La₂NiS₆Zn (P2₁); r2SCAN+rVV10; crystal density 4.85 g/cm³; ΔE vs. competing phases 89 meV atom⁻¹; cohesive energy per atom 4.87 eV/atom
Ge₃N₄Y₂ (P4̄2₁m); r2SCAN; crystal density 5.48 g/cm³; cohesive energy per atom 5.11 eV/atom
RhS₄V (P1); r2SCAN+rVV10; crystal density 4.70 g/cm³; ΔE vs. competing phases 49 meV atom⁻¹; cohesive energy per atom 4.63 eV/atom; electronic density of states at the Fermi level N(EF) 0.23 per eV per atom
GeSc₃ (Pbcm); r2SCAN; crystal density 3.90 g/cm³; cohesive energy per atom 4.53 eV/atom; electronic density of states at the Fermi level N(EF) 0.552 per eV per atom
Mn4Rh2AlGe (I4mm); r2SCAN; crystal density 7.76 g/cm³; ΔE vs. competing phases 105 meV atom⁻¹; cohesive energy per atom 4.32 eV/atom; electronic density of states at the Fermi level N(EF) 0.44 per eV per atom
CO₆SnZn₂ (R3̄m); r2SCAN+rVV10; crystal density 4.44 g/cm³; ΔE vs. competing phases 288 meV atom⁻¹; cohesive energy per atom 4.61 eV/atom; electronic density of states at the Fermi level N(EF) 0.02 per eV per atom
MgNi₂Pd₅ (P4/mmm); r2SCAN; crystal density 9.92 g/cm³; ΔE vs. competing phases 36 meV atom⁻¹; cohesive energy per atom 4.15 eV/atom; electronic density of states at the Fermi level N(EF) 0.69 per eV per atom
CaIr₃ (R3m); r2SCAN; crystal density 15.05 g/cm³; ΔE vs. competing phases 40 meV atom⁻¹; cohesive energy per atom 6.23 eV/atom; electronic density of states at the Fermi level N(EF) 0.78 per eV per atom
FeIn2Te4 (P-3m1); r2SCAN+rVV10; crystal density 5.79 g/cm³; ΔE vs. competing phases 58 meV atom⁻¹; cohesive energy per atom 3.16 eV/atom
Mg₂O₄Ta (Pmma); r2SCAN; crystal density 6.17 g/cm³; ΔE vs. competing phases 88 meV atom⁻¹; cohesive energy per atom 6.16 eV/atom
Mn4Zn (I4/m); r2SCAN; crystal density 6.53 g/cm³; cohesive energy per atom 2.93 eV/atom; electronic density of states at the Fermi level N(EF) 0.475 per eV per atom
NbPSeTe₃ (P1); r2SCAN+rVV10; crystal density 6.17 g/cm³; ΔE vs. competing phases 62 meV atom⁻¹; cohesive energy per atom 3.81 eV/atom; electronic density of states at the Fermi level N(EF) 0.26 per eV per atom